CdNaO4V (Cmcm, orthorhombic), point defect Cl_O (2-fold site), 1/16 substitution | B3LYP | calculated largest gap near EF: 2.932 eV | calculated energy separation between the highest filled and lowest empty states: 2.932 eV | net spin magnetisation per cell: 1 μB | maximum spin magnetic moment on a single atom: 0.897 μB
Ir3Rh2Cu2 (Imm2) | hybrid DFT (HSE06) | N(E) within ~0.4 eV of EF: 0.762 states/eV per atom
Hf3Ta4NbC8 (P2/m) | DFT (PBEsol) | N(E) within ~0.4 eV of EF: 0.275 states/eV per atom
Pb5SSe3Te (I4mm), (100) surface, 8.7 Å film | BLYP | electron affinity: 3.38 eV
CTaTi(11-20) (P3m1, trigonal), 6.1 Å slab | DFT (r2SCAN) | E_vac − EF: 3.32 eV
Sr4BiBr5 (C2/m), neutral H interstitial, 30-atom cell, from the pure elements | hybrid DFT (HSE06) (remark: doubtful: it includes the strain energy of another functional's geometry) | defect formation energy: 1.24 eV
BaYAgS2Se (Cmcm), As substituting for Se, 1 in 6 | hybrid DFT (HSE06) (remark: doubtful: it includes the strain energy of another functional's geometry) | energy of substitution: 2.55 eV
CoCrV4 (P4/mmm, tetragonal), neutral point defect O_i, 24-atom supercell, referenced to the pure elements | TM (remark: doubtful: it includes the strain energy of another functional's geometry) | defect formation energy: -2.28 eV